crystal; system; theory; remark; result
hydroxylated m-HfO2(-111) slab with 2.3 singly coordinated and 2.3 bridge-bonded OH groups per nm² of surface; "C atom (in C4H12N2Sn; bonded to 3 H and N; one of 4 alike) of the adsorbed product of the step O-H* + O-Sn(NMe2)3* → (O)2Sn(NMe2)2* + HNMe2 (earlier: Sn(NMe2)4 binds at O-H and loses NMe2 as HNMe2), adsorption density 0.76 nm⁻²"; r2SCAN+rVV10; the product may have lower forms; "distance from C to its nearest bonded H neighbour 1.09 Å; max. C-H bond distance 1.10 Å; interatomic distance between bonded C and N atoms 1.48 Å; Δz above the uppermost heavy atom of the adsorbate-free surface 1.4 Å"
hydroxylated α-Al2O3(0001), with 15.3 bridging OH per nm²; "C atom (in a molecule with no bond to the surface; bonded to 2 H, C and Si) of intact adsorbed (3-aminopropyl)triethoxysilane, coverage 0.73 per nm²"; r2SCAN+rVV10; -; "distance from C to its nearest bonded H neighbour 1.09 Å; max. C-H bond distance 1.10 Å; internuclear distance of the carbon-carbon bond 1.54 Å; interatomic distance between bonded C and Si atoms 1.85 Å; Δz above the uppermost heavy atom of the adsorbate-free surface 3.1 Å"
NH2/H-terminated AlN(10-10) (one NH2 on each top-layer Al, one H on each top-layer N); "C atom (bonded to 3 H and Al; C-Al 1.97 Å) of intact adsorbed AlMe3, adsorption density 1.08 nm⁻²"; r2SCAN+rVV10; -; "distance from C to its nearest bonded H neighbour 1.09 Å; max. C-H bond distance 1.10 Å; Δz above the uppermost heavy atom of the adsorbate-free surface 3.2 Å"